{"formula": "W3ReS4Se4", "sg": "Pmm2", "case": "V_S[0] defect (next to 1 Re and 2 W), 24-atom cell, from the pure elements", "xc": "r2SCAN+rVV10", "formation energy E_f [eV]": 2.71}
{"formula": "InGa5TeSe5", "sg": "Cm", "xc": "HSE12s", "computed smallest valence-to-conduction band gap at the same k-point [eV]": 1.632}
{"formula": "L12 CrNi3", "sg": "Pm-3m", "xc": "vdW-DF-cx", "magnetic moment [μB per atom]": 0.55}
{"formula": "Ga3Al5PAs7", "sg": "Pm", "case": "V_As[0] defect (site 7 of 7), 32-atom cell, from the pure elements", "xc": "DFT-HSE06", "remark": "doubtful: it includes the strain energy of another functional's geometry", "formation energy E_f [eV]": 4.31}